Crystal	Space group	Theory	Remark	E_form [eV/atom]
Y4NbN5	I4	r²SCAN+SOC	doubtful: it includes the strain energy of another functional's geometry	-1.78
TiGe2	P6222	r²SCAN-L	doubtful: it includes the strain energy of another functional's geometry	-0.32
Mo₂ZrSe₄Te₂	Cm, #8	HSE06+D3(BJ)	doubtful: it includes the strain energy of another functional's geometry	-0.70
MoNbSe4	Pmma	rev-vdW-DF2	doubtful: it includes the strain energy of another functional's geometry	-0.75
ScPoBr	Pmmn	r²SCAN+D3(BJ)	-	-1.57
Al₈Ru	I4/mmm, #139	LDA	doubtful: it includes the strain energy of another functional's geometry	-0.16
In₆Pd₂Rh	P3̄m1, #164	HSE06	doubtful: it includes the strain energy of another functional's geometry	-0.51
Cu₂HPS₄	P1, #1	PET-OMat-S (machine-learned potential)	-	-0.23
FeLa₂MgS₆	R3̄, #148	PBEsol	-	-1.41
PdSrSb	P6̄m2, #187	PBEsol	-	-0.90
Be₂CdS₃	Cc, #9	r²SCAN	-	-1.03
AlGaInSb₃	Amm2, #38	r²SCAN	doubtful: it includes the strain energy of another functional's geometry	0.05
Sn₂Zn₂Sr	P2₁/m, #11	PET-OMat-S (machine-learned potential)	-	-0.37
BaCaB4F16	C2/m	rev-vdW-DF2	-	-3.26
Sb₂OS₂	Cmc2₁, #36	r²SCAN	-	-0.60
Al₆Pd₅	C2/m, #12	r²SCAN	-	-0.84
La5Pt2	C2/c	SG4	doubtful: it includes the strain energy of another functional's geometry	-0.63
CuNi₂Co	R3̄m, #166	HSE06	doubtful: it includes the strain energy of another functional's geometry	0.03
Co₆PdMn	P6̄m2, #187	OFR2	doubtful: it includes the strain energy of another functional's geometry	0.10
Sn₅Pd₂La₄	C2/m, #12	PBEsol	-	-0.89
RbCs₃Br₄F₄	Amm2, #38	HSE06	-	-1.87
AuTaHf	P4/nmm, #129	HSE06	doubtful: it includes the strain energy of another functional's geometry	-0.34
Bi₂NiRuTi₂	I4̄2d, #122	MACE-MPA-0 (machine-learned potential)	-	-0.25
GaIn₃As₄	P3m1, #156	PBEsol+D3(BJ)	doubtful: it includes the strain energy of another functional's geometry	-0.12